Calculated properties

Calculations on an Al$_\text{i}$ center in alpha-alumina (R$\bar{3}$c) (q = -2, S = 1/2, approximately C3 symmetry) with r²SCAN on HSE06 geometries (remark: the state is in doubt) yield a N↑ − N↓ summed over all Al atoms of 0.67 electrons and a N↑ − N↓ summed over all O atoms of 0.33 electrons.